First-principles data

compound & system & method & remark & result \\
\hline
β-Si₃N₄ (0001) face with 6.0 F/nm² plus 6.0 NH/nm² & recoil ejection of H from the surface, kick 25° from the outward normal at a random open azimuth to the H atom, which has 1 H-N bond to the surface and lies 0.45 Å below the highest atom, 1.50 nm² cell at 0 K & r2SCAN molecular dynamics & not checked against measurements & estimated asymptotic outward kinetic energy of H for an initial recoil energy of 5.845 eV 0.34 eV; estimated asymptotic outward kinetic energy of H for an initial recoil energy of 6.166 eV 0.16 eV; estimated asymptotic outward kinetic energy of H for an initial recoil energy of 6.537 eV 0.45 eV; estimated asymptotic outward kinetic energy of H for an initial recoil energy of 8.09 eV 1.78 eV \\
Si(100)-(2×1) with one OH and one H on each dimer, all OH on the same side of the dimer row & recoil ejection of H from the surface, T = 0 K, cell area A = 1.18 nm², outward recoil ⊥ surface, H bound to 1 surface Si, height −0.64 Å relative to the topmost atom & r2SCAN molecular dynamics & not checked against measurements & estimated asymptotic outward kinetic energy of H for an initial recoil energy of 3.692 eV 0.09 eV; estimated asymptotic outward kinetic energy of H for an initial recoil energy of 5.186 eV 1.64 eV \\
H-terminated Si₀.₅Ge₀.₅(100)-(2×1) (one H per dimer atom) after addition of 1.6 HCl per nm² & recoil ejection of H from the surface, T = 0 K, cell area A = 1.22 nm², outward recoil ⊥ surface, H bound to 1 surface Ge, height −0.49 Å relative to the topmost atom & r2SCAN molecular dynamics & not checked against measurements & estimated asymptotic outward kinetic energy of H for an initial recoil energy of 3.315 eV 0.09 eV; estimated asymptotic outward kinetic energy of H for an initial recoil energy of 4.739 eV 1.54 eV \\